crystal & symmetry & case & theory & remark & result \\
\hline
Ba2HgAs2 & Cmc21 & -0.8% biaxial strain in the (001) plane & GW (G0W0 from r2SCAN) & - & calculated smallest direct gap 0.554 eV \\
trigonal AlGa₃S₂Se₂ & P3m1 & - & HSE06+D3 & - & calculated smallest direct gap 2.579 eV; hole mass (harmonic mean over directions) 0.528 m_e \\
tetragonal AsGaS₄ & I4̄ & on the lattice of InAsS4 & r2SCAN meta-GGA & - & calculated smallest direct gap 2.485 eV \\
tetragonal ordered CdS₀.₅Te₀.₅ & I4̄2d & - & DD-RSH-CAM & - & calculated smallest direct gap 1.676 eV \\
trigonal Cs₂O₃S & P3̄m1 & - & HSEsol & - & calculated smallest direct gap 5.674 eV \\
N3Cl & Cmc21 & at 2 GPa & vdW-DF & - & calculated smallest direct gap 1.742 eV \\
rhombohedral Ba₂IKO₆ & R3̄ & +1.6% uniaxial strain along [11-20] & HSE06 hybrid DFT & doubtful: the cells may differ in a second way, such as a distortion that only some of them made, so their differences needn't come from the stated change & calculated smallest direct gap 5.135 eV; energy relative to the unstrained cell 0.184 meV/atom; uniaxial stress, positive in tension 0.834 GPa \\
monoclinic Nb₂S₁₀Sn₃ & C2/m & +4.5% shear strain between [010] and [100] & HSE06+D3(BJ) & - & calculated smallest direct gap 0.882 eV \\
monoclinic BiLuO₄ & P2₁/c & - & PBE0 & - & calculated smallest direct gap 3.168 eV \\
orthorhombic SiS (silicon monosulfide) & Cmc2₁ & +1.5% uniaxial strain along [100] & HSE06+D3(BJ) & doubtful: the cells may differ in a second way, such as a distortion that only some of them made, so their differences needn't come from the stated change & calculated smallest direct gap 0.780 eV \\
triclinic C₇H₃ClN₂O₂ & P1̄ & at 3 GPa & DD-PBE0 & - & calculated smallest direct gap 4.715 eV \\
trigonal AlGaInP₃ & P3m1 & - & GW (G0W0 from PBE) & - & calculated smallest direct gap 1.830 eV \\